| Compound | Symmetry | Case | Method | Density of states within about 0.4 eV of the Fermi energy [states/eV per atom] |
|---|---|---|---|---|
| TaNb$_3$N$_4$ | Pmm2 | neutral antisite niobium on the tantalum sublattice, 32-atom cell | TPSS | 0.199 |